First-principles data

Crystal & Space group & experimental value & Functional & Bulk modulus [GPa] \\
\hline
Cd$_{6}$S$_{5}$Te & C2, monoclinic & - & Stillinger-Weber (force field) & 58 \\
Cd$_{2}$HgSSe$_{2}$ & I$\bar{4}$m2, tetragonal & - & DFT-PBEsol & 55 \\
Mg$_{2}$La$_{2}$Sb$_{2}$N & I4/mmm, tetragonal & - & PET-OMAD-S (machine-learned potential) & 64 \\
BeSe (beryllium selenide) & P$\bar{3}$m1, trigonal & BeSe (F-43m): bulk modulus 92.2 GPa & r²SCAN+D3(BJ) & 37 \\
cesium rubidium vanadium nitride (CsRbV$_{2}$N$_{4}$) & F$\bar{4}$3m, cubic & - & DFT-PBEsol & 112 \\
barium zinc mercury phosphide (Ba$_{3}$ZnHgP$_{4}$) & Cm, monoclinic & - & DFT-PBEsol & 51 \\
Mg-Hf-Zn compound Mg$_{2}$HfZn$_{3}$ & P4/mmm, tetragonal & - & PET-OMAD-S (machine-learned potential) & 70 \\
Ta-W-Co compound TaW$_{2}$Co$_{12}$ & I4/m, tetragonal & - & PET-OMat-S (machine-learned potential) & 203 \\
Ca-Mg-In compound Ca$_{3}$MgIn & Cmcm, orthorhombic & - & PET-OMAD-S (machine-learned potential) & 26 \\
La$_{6}$P$_{5}$S & C2/m, monoclinic & - & MACE-MPA-0 (machine-learned potential) & 73 \\
hafnium titanium palladium antimonide (Hf$_{2}$Ti$_{4}$PdSb) & Pm, monoclinic & - & DFT-PBEsol & 133 \\
lanthanum silver silicide (La$_{2}$AgSi) & P2$_{1}$/m, monoclinic & - & PET-MAD-S 1.6 (machine-learned potential) & 58 \\
lutetium molybdenum oxide (Lu$_{2}$MoO$_{6}$) & I$\bar{4}$2m, tetragonal & - & DFT-PBEsol & 141 \\
mercury magnesium zinc telluride (HgMgZn$_{2}$Te$_{4}$) & Pm, monoclinic & - & DFT (r2SCAN) & 44 \\
Mg-Pt compound Mg$_{5}$Pt$_{3}$ & I4/mcm, tetragonal & - & PET-OMat-S (machine-learned potential) & 85 \\
Zr-Rh-Au compound Zr$_{2}$RhAu$_{6}$ & C2/m, monoclinic & - & PET-OMat-S (machine-learned potential) & 143 \\
barium tantalum oxide (Ba$_{3}$Ta$_{2}$O$_{7}$) & I4/mmm, tetragonal & - & DFT-PBEsol & 152 \\
zinc cadmium tin oxide (ZnCdSn$_{2}$O$_{6}$) & R3, rhombohedral & - & DFT-PBEsol & 174 \\
vanadium oxide (V$_{8}$O) & P4$_{2}$/mnm, tetragonal & - & DFT (r2SCAN) & 210 \\
Cs$_{4}$IrSO$_{3}$ & Cm, monoclinic & - & SevenNet-0 (machine-learned potential) & 19 \\
TaAsO$_{5}$ & P4/n, tetragonal & - & DFT-PBEsol & 70 \\
lanthanum ruthenium telluride (La$_{5}$RuTe$_{4}$) & I4/m, tetragonal & - & PET-OMAD-S (machine-learned potential) & 53 \\
copper silver titanium telluride (CuAg$_{3}$TiTe$_{4}$) & I222, orthorhombic & - & PET-OMat-S (machine-learned potential) & 39 \\
MgHfO$_{3}$ (magnesium hafnate) & R$\bar{3}$, rhombohedral & - & DFT-PBEsol & 155 \\